Calculations on Rb2KCoH6 (rubidium potassium cobalt hydride) (Fm-3m) with HISS yield a calculated minimum direct energy gap of 5.399 eV.

Calculations on the (100) surface of Ga2AlNP2 (I-4m2) (7.3 Å film) with r²SCAN+D3(BJ) yield a calculated minimum direct energy gap of 1.018 eV.

Calculations on GaAlS3 (Pnma) with HISS yield a calculated minimum direct energy gap of 4.350 eV and a hole effective mass mh* harmonically averaged over directions of 2.878 m0.

With HISS, we obtain for a 2D slab of CrS2 (chromium disulfide) (R3m) (number of layers: 3) a calculated minimum direct energy gap of 1.040 eV.